When hydrogen interstitial defect in amorphous In-Ga-Zn oxide of metal composition In:Ga:Zn = 1:2:1 (site-averaged) is calculated with HSE06 (relaxed in HSE06) + transition-state theory with r²SCAN prefactors (remark: a learned potential made the glass; not checked against measurements), the log10(rate/s⁻¹) at T = 100 °C, Grotthuss-type proton hop from O to O with the lowest barrier, charge +1 is 3.4, the log10(rate/s⁻¹) at T = 250 °C, Grotthuss-type proton hop from O to O with the lowest barrier, charge +1 is 6.1 and the log10(rate/s⁻¹) at T = 400 °C, Grotthuss-type proton hop from O to O with the lowest barrier, charge +1 is 7.5.